Relaxed structures from a DFT study of an O vacancy near the interface of amorphous La2O3 on amorphous SiO2

They can include metastable forms and reference structures, such as a clean host or a free molecule. Learned potentials proposed many of the starting structures, and made any amorphous part.

A periodic cell (La36O123Si35, charge -1, net moment 1 μB), relaxed in r2SCAN:
194
Lattice="11 0 0 0 11 0 0 0 26.0342" pbc="T T T"
Si 1.378 3.853 0.062
La 4.896 10.428 0.065
O 0.95 8.148 0.28
O 5.7 8.083 0.256
La 1.333 0.819 0.462
O 7.41 10.789 0.57
O 9.974 0.382 0.835
La 8.718 2.969 0.785
O 2.74 3.31 0.838
O 0.123 3.237 0.882
La 10.328 6.426 0.905
O 3.008 10.392 1.094
La 2.813 7.025 1.384
O 6.108 3.263 1.536
O 8.793 4.951 2.204
O 5.381 10.56 2.444
La 7.245 8.978 2.491
O 0.912 6.09 2.587
O 9.518 8.266 2.567
La 6.461 5.312 2.791
O 1.286 0.892 2.92
O 8.597 2.021 2.86
O 4.098 5.705 2.919
La 10.055 0.023 3.309
La 2.7 3.808 3.339
La 6.341 1.533 3.447
O 2.72 8.273 3.4
La 3.125 10.604 3.499
O 6.386 7.475 4.037
O 4.044 2.178 4.093
La 0.191 7.543 4.234
La 9.602 3.883 4.26
O 7.904 10.249 4.375
O 6.946 4.04 4.55
O 0.981 3.631 4.905
O 0.315 9.805 4.929
La 4.006 7.125 4.975
O 10.105 1.624 5.058
O 3.562 4.894 5.603
O 9.993 5.785 5.644
O 6.318 1.425 5.779
La 1.216 1.489 5.853
O 2.987 10.669 5.981
O 1.807 7.327 6.11
La 7.396 8.528 6.111
La 5.318 3.473 6.218
La 8.461 0.98 6.514
La 1.433 5.096 6.815
O 5.233 8.176 6.857
La 1.3 9.407 7.092
O 8.739 3.094 7.57
O 10.576 0.116 7.726
O 7.35 10.285 7.671
La 4.834 10.544 7.719
O 1.453 2.764 7.783
La 8.794 5.597 7.806
O 8.86 7.917 7.831
O 6.272 4.938 8.056
O 4.967 2.02 8.306
O 10.907 5.248 8.646
O 2.745 10.057 8.696
O 2.901 5.371 8.874
La 4.825 6.775 9.095
La 9.305 9.799 9.217
La 10.518 2.834 9.28
La 6.99 2.941 9.273
La 3.125 2.907 9.46
O 5.13 9.122 9.787
O 8.798 1.339 10.049
O 8.578 4.472 10.135
La 1.186 6.088 10.509
O 0.149 8.611 10.549
O 1.12 3.687 10.784
La 2.816 9.829 10.923
O 2.575 1.242 11.032
O 6.167 6.583 11.078
O 3.194 7.283 11.158
O 8.485 9.816 11.462
O 6.428 2.421 11.557
O 4.065 3.82 11.611
La 6.346 8.839 11.695
La 8.01 5.366 12.14
La 8.418 1.139 12.266
Si 5.324 3.196 12.447
O 4.86 10.592 12.383
O 10.568 6.274 12.605
La 1.929 2.64 12.672
La 10.271 8.764 12.713
O 10.861 1.547 12.915
La 4.191 6.114 12.934
O 1.562 9.759 13.104
O 5.98 4.469 13.182
O 1.855 5.156 13.181
O 8.72 3.373 13.263
O 4.598 2.087 13.449
O 8.154 7.588 13.386
Si 4.785 0.474 13.709
Si 0.469 5.684 13.827
O 5.653 7.792 13.882
O 9.556 10.697 14.06
Si 10.578 0.89 14.389
O 6.21 0.327 14.537
Si 2.041 10.292 14.54
O 3.466 0.082 14.56
O 10.695 4.496 14.621
Si 7.095 7.737 14.624
Si 9.362 3.538 14.732
O 0.735 6.927 14.904
O 0.978 0.419 15.085
O 9.89 2.09 15.277
O 3.306 6.564 15.285
O 7.396 9.133 15.422
O 2.161 9.039 15.551
O 8.26 4.159 15.73
O 7.282 6.555 15.705
Si 2.025 7.446 15.773
Si 6.778 10.542 15.865
Si 4.314 5.384 16.223
Si 7.051 5.089 16.419
O 7.881 0.425 16.659
O 3.132 4.318 16.811
O 5.51 10.324 16.844
O 2.006 7.291 17.393
O 4.5 6.394 17.556
O 1.027 2.896 17.706
Si 8.338 1.182 18.009
O 7.621 5.218 18.002
O 9.947 1.356 18.121
Si 2.461 3.57 18.062
O 7.623 2.621 18.165
Si 3.405 7.359 18.246
O 3.957 8.87 18.349
Si 5.201 9.873 18.359
O 3.471 2.393 18.551
Si 10.809 2.593 18.732
O 9.818 3.872 18.873
Si 8.191 3.984 18.859
O 6.543 9.178 19.005
O 4.815 0.192 19.22
O 7.882 0.371 19.326
O 2.07 4.554 19.31
Si 3.774 1.313 19.709
O 3.109 6.904 19.758
Si 7.612 9.934 19.967
O 2.42 0.567 20.196
O 0.395 2.23 20.216
O 9.057 9.227 20.22
O 7.705 4.035 20.41
Si 2.627 5.541 20.452
Si 1.118 1.037 21.048
O 4.415 2.136 20.961
O 3.899 4.792 21.102
O 0.042 10.842 21.147
O 0.376 8.253 21.15
Si 10.279 9.433 21.289
O 6.838 10.141 21.369
O 1.564 5.978 21.615
Si 4.438 3.483 21.847
Si 7.505 3.789 21.978
Si 1.391 7.506 22.173
O 2.911 8.128 22.193
O 5.926 3.788 22.356
O 1.674 1.52 22.498
O 8.089 2.352 22.494
O 9.59 9.388 22.744
O 8.164 4.99 22.82
Si 6.338 10.089 22.87
O 4.787 9.696 23.099
O 3.558 3.271 23.197
Si 3.899 8.372 23.429
O 6.426 0.545 23.569
O 0.871 7.747 23.687
O 7.203 9.012 23.71
Si 2.489 2.143 23.759
O 4.924 7.184 23.8
Si 7.603 1.643 23.88
Si 8.783 8.687 23.928
O 9.018 7.11 24.021
Si 8.325 5.657 24.28
O 8.834 0.841 24.585
O 1.396 2.949 24.673
O 0.962 10.31 24.72
O 3.382 1.269 24.789
O 3.058 8.663 24.799
O 7.016 2.696 24.923
Si 1.35 8.793 24.902
O 6.88 5.946 25
O 9.223 4.874 25.321
Si 5.528 6.815 25.29
O 9.199 9.289 25.367
La 4.881 3.476 25.705
O 1.381 5.431 25.93
Si 8.849 10.805 25.885
O 4.543 5.758 26.005

A periodic cell (La36O123Si35, charge +2), relaxed in r2SCAN:
194
Lattice="11 0 0 0 11 0 0 0 26.0342" pbc="T T T"
Si 1.385 3.874 0.017
La 4.861 10.43 0.074
O 5.723 8.081 0.24
O 0.934 8.159 0.275
La 1.318 0.845 0.455
O 7.384 10.866 0.538
La 8.686 2.973 0.729
O 9.945 0.476 0.788
O 0.113 3.267 0.814
O 2.733 3.35 0.825
La 10.328 6.4 0.835
O 2.962 10.376 1.104
La 2.801 7.015 1.343
O 6.161 3.262 1.529
O 8.771 4.982 2.156
La 7.247 8.972 2.414
O 5.356 10.557 2.437
O 0.896 6.059 2.553
O 9.514 8.342 2.561
O 8.601 2.044 2.833
La 6.475 5.285 2.836
O 1.305 0.978 2.916
O 4.103 5.703 2.904
La 10.04 0.055 3.266
La 2.679 3.811 3.29
La 6.357 1.492 3.424
O 2.674 8.265 3.376
La 3.072 10.59 3.48
O 6.397 7.496 4.017
O 4.133 2.303 4.095
La 0.201 7.582 4.146
La 9.646 3.894 4.152
O 7.885 10.311 4.321
O 7.002 4.01 4.611
O 0.39 9.868 4.847
O 0.985 3.626 4.89
La 3.991 7.126 4.92
O 10.074 1.649 5.048
O 3.534 4.933 5.62
O 10.018 5.776 5.604
O 6.202 1.327 5.828
La 1.172 1.51 5.847
La 7.358 8.596 6.027
O 2.984 10.755 5.996
La 5.244 3.426 6.135
O 1.786 7.351 6.072
La 8.408 1.037 6.473
La 1.377 5.129 6.736
O 5.202 8.204 6.837
La 1.286 9.421 7.018
O 8.675 3.112 7.626
La 8.733 5.609 7.649
La 4.813 10.632 7.638
O 10.505 0.089 7.691
O 7.329 10.325 7.666
O 1.398 2.805 7.82
O 8.8 7.925 7.757
O 6.201 5.009 8.08
O 4.882 2.076 8.332
O 10.821 5.262 8.589
O 2.754 9.902 8.672
O 2.819 5.482 8.88
La 4.776 6.846 8.918
La 9.215 9.807 9.126
La 6.909 3.013 9.243
La 10.467 2.902 9.279
La 3.067 3.014 9.454
O 5.136 9.122 9.803
O 8.742 1.392 10.048
O 8.522 4.545 10.151
La 1.043 6.196 10.36
O 0.042 8.556 10.58
O 1.07 3.853 10.874
La 2.767 9.874 10.877
O 2.457 1.27 10.95
O 5.998 6.567 11.156
O 3.032 7.333 11.222
O 8.424 9.849 11.444
O 6.384 2.538 11.599
O 3.964 3.849 11.748
La 6.289 8.889 11.662
La 7.915 5.36 12.084
La 8.35 1.12 12.185
O 4.791 10.599 12.393
Si 5.258 3.217 12.54
La 1.822 2.635 12.659
La 4.236 6.18 12.712
La 10.202 8.793 12.678
O 10.798 1.437 12.885
O 10.431 6.246 12.85
O 8.802 3.393 13.226
O 1.561 9.632 13.209
O 5.894 4.482 13.318
O 8.082 7.64 13.312
O 4.563 2.062 13.513
Si 4.759 0.45 13.739
O 5.603 7.72 14
O 1.146 4.559 14.085
O 9.465 10.692 14.145
Si 0.029 5.653 14.209
Si 10.537 0.85 14.379
O 6.222 0.273 14.508
O 3.47 0.013 14.631
Si 7.096 7.747 14.589
Si 2.023 10.286 14.586
Si 9.091 3.379 14.768
O 0.947 0.407 15.09
O 9.737 4.98 15.24
O 3.092 6.457 15.177
O 0.486 6.974 15.162
O 9.951 2.134 15.287
O 7.413 9.083 15.472
O 7.45 6.484 15.611
O 7.785 3.749 15.684
Si 1.877 7.503 15.733
O 2.115 9.056 15.713
Si 6.801 10.524 15.847
Si 8.206 5.231 16.197
Si 3.37 5.716 16.602
O 7.846 0.448 16.683
O 2.984 4.206 16.81
O 5.501 10.284 16.789
O 2.248 6.952 17.327
O 4.543 6.294 17.549
O 1.091 2.63 17.764
O 8.282 5.236 17.802
Si 8.326 1.16 18.058
O 9.948 1.21 18.195
O 7.755 2.672 18.202
Si 2.42 3.425 18.166
Si 5.292 9.88 18.322
Si 3.593 7.347 18.41
O 4.025 8.848 18.36
O 3.556 2.414 18.667
Si 10.885 2.37 18.823
Si 8.443 3.983 18.867
O 6.62 9.141 18.916
O 10.03 3.733 18.971
O 4.891 0.176 19.174
O 2.001 4.588 19.225
O 7.789 0.383 19.359
Si 3.87 1.255 19.775
O 3.19 6.811 19.825
Si 7.635 9.901 19.959
O 2.531 0.468 20.221
O 9.116 9.269 20.16
O 0.509 2.08 20.285
O 7.827 4.242 20.327
Si 2.576 5.443 20.488
O 4.551 2.017 21.024
O 3.795 4.581 21.033
Si 1.246 0.902 21.13
O 0.344 8.149 21.135
O 0.166 10.724 21.223
Si 10.294 9.373 21.299
O 6.802 9.962 21.325
O 1.552 5.935 21.629
Si 4.514 3.405 21.852
Si 7.575 3.908 21.901
O 5.983 3.914 22.184
Si 1.374 7.475 22.199
O 2.891 8.105 22.183
O 8.129 2.456 22.399
O 1.832 1.434 22.533
O 9.536 9.336 22.709
O 8.199 5.103 22.765
Si 6.317 10.102 22.836
O 4.757 9.73 23.069
O 3.706 3.198 23.236
O 6.448 0.617 23.363
Si 3.889 8.393 23.416
O 0.846 7.752 23.693
Si 7.601 1.708 23.768
Si 2.589 2.108 23.803
O 4.933 7.22 23.772
O 7.172 9.087 23.756
Si 8.745 8.724 23.957
O 8.971 7.153 24.131
Si 8.299 5.676 24.274
O 8.801 0.894 24.517
O 1.469 2.952 24.634
O 0.962 10.329 24.705
O 6.983 2.747 24.806
O 3.045 8.67 24.784
O 3.442 1.249 24.868
Si 1.338 8.813 24.904
O 6.831 5.896 24.966
O 9.208 4.858 25.275
Si 5.516 6.823 25.268
O 9.203 9.37 25.358
La 4.905 3.51 25.734
Si 8.821 10.884 25.842
O 1.373 5.45 25.864
O 4.498 5.788 25.966

A periodic cell (La36O123Si35, charge +2), relaxed in r2SCAN:
194
Lattice="11 0 0 0 11 0 0 0 26.0342" pbc="T T T"
Si 1.427 3.85 0.065
O 4.645 5.771 0.081
O 5.783 8.108 0.272
O 0.974 8.156 0.309
La 1.38 0.807 0.442
O 7.449 10.823 0.557
La 8.767 2.947 0.746
O 10.007 0.424 0.821
O 2.793 3.29 0.82
La 10.427 6.35 0.818
O 0.168 3.322 0.945
O 3.086 10.401 1.089
La 2.872 7.1 1.363
O 6.099 3.253 1.541
O 8.829 4.983 2.162
La 7.297 9.014 2.446
O 5.45 10.601 2.439
O 0.985 6.117 2.557
La 6.492 5.322 2.718
O 9.599 8.462 2.684
O 8.62 2.018 2.86
O 4.151 5.771 2.948
O 1.322 0.827 2.953
La 10.086 0.006 3.282
La 2.758 3.899 3.252
La 6.378 1.584 3.409
O 2.75 8.327 3.416
La 3.236 10.615 3.426
O 6.475 7.483 3.991
O 3.962 2.201 4.175
La 9.671 3.924 4.177
La 0.249 7.576 4.195
O 7.949 10.302 4.412
O 6.924 3.974 4.502
O 1.031 3.741 4.794
O 10.198 1.678 5.038
La 4.097 7.168 4.951
O 0.321 9.816 5.103
La 1.379 1.566 5.622
O 10.008 5.817 5.623
O 3.616 4.989 5.659
O 6.243 1.298 5.831
La 7.561 8.471 6.029
O 1.846 7.408 6.144
O 3.046 10.706 6.099
La 5.321 3.492 6.172
La 8.511 0.977 6.397
La 1.439 5.137 6.746
O 5.432 8.147 6.799
La 1.385 9.451 7.064
La 5.073 10.746 7.408
O 1.601 2.768 7.623
O 8.73 3.051 7.598
O 7.438 10.31 7.645
La 8.826 5.597 7.808
O 10.667 0.228 7.863
O 8.942 7.919 7.877
O 6.167 4.932 8.038
O 5.027 1.995 8.299
O 10.911 5.15 8.595
O 3.417 9.158 8.764
O 2.878 5.364 8.882
La 4.746 6.734 8.887
La 10.639 2.587 9.059
La 9.311 9.844 9.22
La 7.034 2.969 9.281
La 3.175 2.924 9.363
O 4.637 9.334 9.588
O 8.865 1.369 10.097
O 8.425 4.67 10.133
La 1.099 5.932 10.489
O 0.186 8.858 10.603
O 1.107 3.602 10.684
O 2.424 1.111 10.76
O 5.968 6.691 11.039
La 2.487 9.758 11.022
O 3.002 7.295 11.222
O 8.335 9.799 11.438
O 4.054 3.78 11.544
O 6.46 2.464 11.589
La 6.227 8.848 11.707
La 7.921 5.363 12.154
La 8.45 1.167 12.284
Si 5.287 3.18 12.437
O 4.672 10.505 12.416
La 1.918 2.525 12.542
O 10.572 6.303 12.685
La 10.156 8.776 12.74
La 4.087 6.104 12.804
O 10.953 1.449 13.066
O 8.758 3.392 13.228
O 5.856 4.467 13.236
O 1.776 4.957 13.182
O 1.442 9.691 13.192
O 8.016 7.625 13.322
O 4.528 2.046 13.377
Si 4.657 0.439 13.718
O 5.541 7.811 13.818
Si 0.461 5.614 13.873
O 9.442 10.693 14.066
O 3.273 0.189 14.535
Si 10.529 0.804 14.509
O 6.066 0.282 14.556
Si 6.973 7.758 14.577
Si 1.982 10.189 14.627
Si 9.287 3.527 14.746
O 10.542 4.585 14.749
O 0.996 6.783 14.921
O 0.801 0.12 15.296
O 9.826 2.081 15.297
O 3.6 6.323 15.406
O 2.474 8.87 15.443
O 7.279 9.111 15.417
O 8.011 4.062 15.631
O 7.174 6.529 15.615
Si 2.273 7.299 15.776
Si 6.686 10.531 15.886
Si 6.964 5.101 16.356
O 7.832 0.398 16.631
Si 4.452 5.379 16.568
O 3.316 4.252 16.941
O 5.451 10.322 16.902
O 2.151 7.218 17.384
O 1.027 2.952 17.686
O 4.601 6.408 17.826
O 7.461 5.116 17.926
Si 8.326 1.14 17.986
O 9.933 1.368 18.047
Si 2.473 3.535 18.139
O 7.565 2.56 18.153
Si 3.426 7.387 18.393
Si 5.205 9.882 18.436
O 3.942 8.897 18.459
O 3.436 2.336 18.625
Si 10.784 2.6 18.685
Si 8.116 3.929 18.835
O 9.747 3.86 18.809
O 6.551 9.157 19.025
O 4.847 0.194 19.31
O 7.932 0.316 19.308
O 2.071 4.559 19.34
Si 3.768 1.279 19.797
O 3.011 6.93 19.858
Si 7.642 9.897 19.983
O 0.385 2.215 20.157
O 9.074 9.174 20.244
O 2.414 0.525 20.258
O 7.642 4.035 20.383
Si 2.588 5.527 20.521
Si 1.087 1.04 21.045
O 4.396 2.133 21.03
O 3.893 4.798 21.123
O 0.419 8.259 21.181
O 0.007 10.853 21.152
Si 10.296 9.417 21.307
O 6.865 10.128 21.381
O 1.531 5.941 21.691
Si 4.425 3.497 21.886
Si 7.486 3.799 21.967
Si 1.399 7.488 22.218
O 2.933 8.075 22.251
O 5.915 3.805 22.396
O 1.63 1.571 22.488
O 8.071 2.358 22.472
O 8.166 5.003 22.794
O 9.621 9.368 22.768
Si 6.371 10.056 22.882
O 4.822 9.656 23.144
O 3.532 3.305 23.234
Si 3.93 8.331 23.472
O 6.456 0.513 23.591
O 0.875 7.742 23.73
O 7.235 8.979 23.724
Si 2.47 2.146 23.752
Si 7.624 1.634 23.862
O 4.952 7.145 23.86
Si 8.818 8.669 23.95
O 9.065 7.092 24.077
Si 8.362 5.633 24.266
O 8.876 0.854 24.563
O 1.377 2.914 24.708
O 0.999 10.31 24.742
O 3.38 1.254 24.758
O 3.085 8.64 24.842
O 7.043 2.677 24.925
Si 1.376 8.79 24.921
O 6.934 5.915 25.032
O 9.279 4.816 25.273
Si 5.602 6.816 25.335
O 9.229 9.295 25.385
La 4.922 3.501 25.642
O 1.473 5.429 25.906
Si 8.89 10.823 25.864
La 4.961 10.457 26.026

A periodic cell (La36O123Si35, charge +1, net moment 1 μB), relaxed in r2SCAN:
194
Lattice="11 0 0 0 11 0 0 0 26.0342" pbc="T T T"
O 4.654 5.755 0.05
La 4.922 10.419 0.035
Si 1.406 3.866 0.1
O 5.812 8.088 0.257
O 0.998 8.155 0.342
La 1.388 0.828 0.48
O 7.462 10.84 0.619
La 8.775 2.98 0.687
O 10.042 0.385 0.808
O 2.773 3.326 0.87
La 10.357 6.426 0.859
O 0.154 3.292 0.954
O 3.056 10.432 1.111
La 2.836 6.95 1.391
O 6.097 3.199 1.534
O 8.762 4.992 2.122
La 7.268 8.908 2.405
O 5.424 10.503 2.401
O 0.899 6.014 2.596
O 9.552 8.309 2.579
O 8.692 2.033 2.756
La 6.481 5.224 2.817
O 1.385 0.907 3.025
O 4.105 5.632 2.956
La 6.484 1.454 3.281
La 10.078 10.992 3.274
La 2.767 3.73 3.364
O 2.726 8.237 3.397
La 3.208 10.552 3.511
O 6.414 7.432 4.013
La 9.738 3.888 4.099
O 4.238 2.127 4.226
La 0.202 7.524 4.209
O 7.899 10.352 4.276
O 7.036 3.847 4.549
O 1.048 3.577 4.865
O 10.049 1.65 5.022
La 4.017 7.104 4.973
O 0.229 9.782 4.978
O 5.899 1.127 5.634
O 3.611 4.846 5.618
O 10.05 5.726 5.597
La 1.155 1.407 5.846
La 7.382 8.609 6.033
O 2.892 10.626 5.972
O 1.821 7.31 6.11
La 5.359 3.487 6.215
La 8.396 1.076 6.433
La 1.427 5.058 6.775
O 5.226 8.228 6.8
La 1.212 9.334 7.1
O 8.602 3.091 7.589
O 7.328 10.385 7.585
O 10.424 0.288 7.667
O 1.454 2.741 7.749
La 8.776 5.622 7.735
O 8.845 7.967 7.729
La 4.754 10.548 7.653
O 6.241 5 8.014
O 5.024 2.064 8.258
O 10.871 5.21 8.578
O 2.67 10.012 8.655
O 2.859 5.355 8.852
La 4.776 6.779 9.042
La 10.501 2.784 9.193
La 9.224 9.864 9.166
La 6.96 3.022 9.34
La 3.12 2.913 9.409
O 5.084 9.111 9.754
O 8.787 1.387 10.082
O 8.531 4.602 10.13
La 1.105 6.033 10.458
O 0.065 8.65 10.469
O 1.09 3.648 10.727
O 2.582 1.212 10.938
La 2.761 9.813 10.886
O 6.04 6.548 11.101
O 3.093 7.269 11.096
O 8.425 9.829 11.404
O 6.481 2.511 11.644
O 4.097 3.825 11.564
La 6.297 8.857 11.653
La 7.956 5.359 12.158
La 8.426 1.143 12.287
O 4.818 10.579 12.398
Si 5.303 3.221 12.489
La 1.933 2.569 12.614
La 10.23 8.769 12.639
O 10.636 6.298 12.678
La 4.148 6.129 12.794
O 10.936 1.451 13.007
O 1.516 9.677 13.088
O 8.766 3.378 13.236
O 1.854 4.998 13.222
O 5.875 4.49 13.312
O 8.107 7.595 13.343
O 4.551 2.091 13.432
Si 4.716 0.476 13.714
O 5.596 7.783 13.827
Si 0.509 5.621 13.877
O 9.456 10.681 14.041
O 3.324 0.166 14.492
Si 10.548 0.791 14.452
Si 2.024 10.174 14.528
O 6.108 0.334 14.589
Si 7.035 7.755 14.564
Si 9.327 3.514 14.737
O 10.595 4.557 14.723
O 1.002 6.776 14.959
O 0.848 0.114 15.201
O 9.872 2.066 15.281
O 3.628 6.338 15.418
O 2.497 8.867 15.384
O 7.309 9.122 15.4
O 8.071 4.071 15.647
O 7.232 6.548 15.641
Si 2.298 7.311 15.766
Si 6.727 10.536 15.883
Si 7.011 5.114 16.352
O 7.883 0.382 16.643
Si 4.487 5.4 16.566
O 5.496 10.327 16.911
O 3.353 4.268 16.95
O 2.181 7.262 17.38
O 1.055 2.972 17.688
O 4.623 6.422 17.837
O 7.487 5.119 17.933
Si 8.369 1.142 17.983
O 9.975 1.375 18.055
O 7.604 2.56 18.137
Si 2.502 3.556 18.14
Si 3.45 7.407 18.393
Si 5.236 9.899 18.441
O 3.975 8.914 18.478
O 3.452 2.348 18.63
Si 10.817 2.613 18.688
Si 8.143 3.928 18.828
O 9.775 3.867 18.816
O 6.576 9.176 19.048
O 4.872 0.215 19.312
O 7.973 0.335 19.317
O 2.093 4.575 19.344
Si 3.792 1.296 19.802
O 3.015 6.952 19.857
Si 7.66 9.927 20
O 0.419 2.232 20.161
O 2.444 0.539 20.278
O 9.083 9.192 20.275
O 7.66 4.015 20.376
Si 2.598 5.551 20.525
O 4.416 2.158 21.03
Si 1.113 1.057 21.056
O 3.901 4.824 21.135
O 0.41 8.268 21.217
O 0.034 10.869 21.155
Si 10.307 9.444 21.332
O 6.875 10.188 21.389
O 1.533 5.954 21.694
Si 4.438 3.52 21.891
Si 7.5 3.788 21.96
Si 1.396 7.493 22.245
O 2.927 8.08 22.26
O 5.931 3.828 22.386
O 1.639 1.59 22.504
O 8.065 2.337 22.466
O 8.206 4.983 22.775
O 9.63 9.433 22.794
Si 6.357 10.079 22.88
O 4.811 9.664 23.114
O 3.543 3.321 23.237
Si 3.933 8.339 23.473
O 6.429 0.524 23.611
O 7.227 8.994 23.703
Si 2.475 2.172 23.771
O 4.957 7.154 23.846
O 0.888 7.745 23.762
Si 7.607 1.636 23.866
Si 8.807 8.691 23.938
O 9.062 7.115 23.999
Si 8.383 5.652 24.233
O 8.847 0.853 24.587
O 1.39 2.947 24.726
O 3.384 1.288 24.782
O 1.017 10.312 24.768
O 7.035 2.708 24.9
O 3.105 8.647 24.853
O 6.95 5.925 24.986
Si 1.395 8.795 24.958
O 9.31 4.868 25.253
Si 5.615 6.804 25.316
O 9.19 9.283 25.395
La 4.904 3.476 25.669
O 1.431 5.442 25.931
Si 8.884 10.819 25.89

A periodic cell (La36O123Si35, charge +1, net moment 1 μB), relaxed in r2SCAN:
194
Lattice="11 0 0 0 11 0 0 0 26.0342" pbc="T T T"
Si 1.394 3.871 0.014
La 4.866 10.431 0.066
O 5.739 8.079 0.252
O 0.945 8.155 0.296
La 1.324 0.847 0.445
O 7.389 10.866 0.545
La 8.694 2.97 0.734
O 9.951 0.47 0.796
O 0.122 3.261 0.81
O 2.742 3.348 0.825
La 10.332 6.4 0.845
O 2.973 10.395 1.103
La 2.807 7 1.353
O 6.158 3.252 1.52
O 8.776 4.97 2.165
La 7.247 8.967 2.413
O 5.36 10.551 2.438
O 0.902 6.05 2.563
O 9.514 8.309 2.554
O 8.604 2.04 2.839
La 6.464 5.281 2.814
O 1.304 0.977 2.914
O 4.095 5.684 2.917
La 10.047 0.053 3.272
La 2.666 3.793 3.298
La 6.359 1.489 3.422
O 2.687 8.261 3.377
La 3.073 10.591 3.482
O 6.387 7.486 4.007
O 4.125 2.283 4.093
La 9.626 3.886 4.177
La 0.197 7.569 4.154
O 7.889 10.297 4.316
O 6.988 4.014 4.594
O 0.392 9.853 4.844
O 0.974 3.615 4.904
La 3.986 7.111 4.931
O 10.073 1.633 5.056
O 3.522 4.913 5.625
O 10.015 5.773 5.612
O 6.221 1.334 5.817
La 1.168 1.504 5.873
La 7.344 8.583 6.026
O 2.98 10.752 5.992
La 5.244 3.424 6.136
O 1.782 7.338 6.07
La 8.415 1.022 6.493
La 1.373 5.121 6.756
O 5.19 8.2 6.834
La 1.286 9.408 7.024
O 8.683 3.113 7.605
La 4.81 10.623 7.637
O 10.51 0.058 7.684
La 8.734 5.602 7.673
O 8.784 7.914 7.744
O 7.313 10.309 7.657
O 1.391 2.8 7.838
O 6.197 5.004 8.075
O 4.875 2.071 8.314
O 10.825 5.261 8.605
O 2.749 9.912 8.668
O 2.817 5.491 8.887
La 4.772 6.838 8.963
La 9.212 9.774 9.131
La 6.907 3.005 9.231
La 10.462 2.907 9.313
La 3.072 3.023 9.473
O 5.131 9.124 9.809
O 8.715 1.385 10.027
O 8.521 4.537 10.138
La 1.042 6.188 10.399
O 10.956 8.47 10.533
O 1.07 3.827 10.868
La 2.85 9.908 10.88
O 2.513 1.281 10.953
O 5.99 6.569 11.158
O 3.04 7.331 11.261
O 8.42 9.838 11.429
O 6.354 2.566 11.562
La 6.306 8.863 11.681
O 3.934 3.878 11.773
La 7.908 5.368 12.084
La 8.31 1.108 12.173
O 4.886 10.648 12.365
Si 5.249 3.246 12.528
La 1.824 2.619 12.687
La 10.212 8.776 12.669
O 10.748 1.486 12.824
La 4.196 6.197 12.812
O 10.441 6.248 12.854
O 1.527 9.753 13.047
O 8.739 3.383 13.212
O 5.905 4.511 13.287
O 8.087 7.645 13.313
O 4.59 2.086 13.515
Si 4.782 0.471 13.729
O 1.147 4.549 14.025
O 5.62 7.727 14.003
O 9.465 10.698 14.084
Si 0.053 5.664 14.223
Si 10.524 0.868 14.316
O 3.455 0.016 14.539
Si 2.002 10.286 14.479
O 6.207 0.284 14.551
Si 7.112 7.752 14.603
Si 9.066 3.379 14.748
O 0.954 0.445 14.987
O 9.927 2.126 15.246
O 9.731 4.957 15.218
O 0.475 6.94 15.195
O 3.057 6.493 15.284
O 2.06 9.031 15.508
O 7.422 9.094 15.471
O 7.474 6.489 15.614
O 7.774 3.749 15.685
Si 1.853 7.487 15.861
Si 6.769 10.511 15.885
Si 8.219 5.225 16.198
Si 3.922 5.47 16.293
O 7.817 0.434 16.718
O 2.981 4.267 16.839
O 5.472 10.226 16.806
O 4.406 6.393 17.545
O 1.98 7.373 17.472
O 1.105 2.646 17.754
O 8.29 5.23 17.802
Si 8.332 1.161 18.071
Si 2.434 3.471 18.145
O 9.954 1.228 18.155
O 7.751 2.671 18.211
Si 3.37 7.388 18.34
Si 5.258 9.844 18.356
O 4.004 8.848 18.466
O 3.562 2.426 18.638
Si 10.903 2.375 18.803
Si 8.449 3.978 18.871
O 6.635 9.163 18.926
O 10.033 3.729 18.979
O 4.921 0.198 19.168
O 1.969 4.519 19.303
O 7.842 0.398 19.398
Si 3.885 1.279 19.744
O 3.08 6.827 19.799
Si 7.645 9.909 19.968
O 2.555 0.484 20.214
O 9.118 9.257 20.185
O 0.485 2.045 20.275
O 7.831 4.237 20.334
Si 2.568 5.457 20.481
O 4.551 2.055 21
O 3.837 4.653 21.04
Si 1.26 0.891 21.111
O 0.334 8.112 21.167
O 0.206 10.688 21.227
Si 10.309 9.356 21.308
O 6.812 9.979 21.34
O 1.568 5.905 21.681
Si 4.514 3.44 21.829
Si 7.577 3.901 21.905
O 5.991 3.908 22.208
Si 1.382 7.446 22.216
O 2.89 8.102 22.206
O 8.131 2.447 22.408
O 1.826 1.432 22.527
O 9.555 9.347 22.727
O 8.213 5.09 22.774
Si 6.325 10.096 22.846
O 4.768 9.72 23.096
O 3.699 3.213 23.216
O 6.451 0.606 23.397
Si 3.893 8.383 23.429
O 0.859 7.736 23.717
Si 7.608 1.702 23.776
Si 2.593 2.116 23.781
O 4.936 7.209 23.792
O 7.183 9.075 23.761
Si 8.758 8.721 23.961
O 8.986 7.15 24.134
Si 8.313 5.673 24.277
O 8.811 0.891 24.526
O 1.477 2.954 24.631
O 0.97 10.316 24.721
O 6.998 2.744 24.819
O 3.057 8.663 24.806
O 3.45 1.261 24.853
Si 1.348 8.799 24.917
O 6.848 5.898 24.974
O 9.218 4.858 25.285
Si 5.531 6.82 25.281
O 9.204 9.363 25.37
La 4.908 3.499 25.713
Si 8.826 10.879 25.848
O 1.383 5.449 25.872
O 4.527 5.78 25.995
